Calculated properties

r²SCAN ΔSCF on r²SCAN+rVV10 geometries run on Ru(0001), with a full layer of H in fcc hollows, surface Ru atom (bonded to 2 H and 9 Ru, and to Br of the adsorbate; level with the adsorbate-free surface's top heavy atom; one of 3 alike) beside adsorbed atomic Br, coverage 0.99 per nm² (remark: a bond of the surface opens) finished: BE(Ru 3d5/2) relative to the Fermi edge with single-line experimental calibration = 279.84 eV, ΔBE(Ru 3d5/2) vs. the substrate peak = -0.15 eV, initial-state term of ΔEB(Ru 3d5/2) relative to the substrate line = -0.09 eV, final-state (screening) contribution to the Ru 3d5/2 binding energy shift from the substrate line = -0.06 eV
PBEsol ΔSCF on r²SCAN+rVV10 geometries run on bare RuAl(110), surface Ru atom (bonded to H, 6 Al and 4 Ru; 0.1 Å above the adsorbate-free surface's top heavy atom; one of 2 alike) beside reacted SiH3(NiPr2) (split into C6H15NSi (on Al and Ru) and 2 × H (on Ru)), coverage 1.00 per nm² (remark: its lab check passed, but had no case like this; its calibration, in a metal, may not carry over; other products may be lower) finished: BE(Ru 3d5/2) relative to the Fermi edge with single-line experimental calibration = 278.69 eV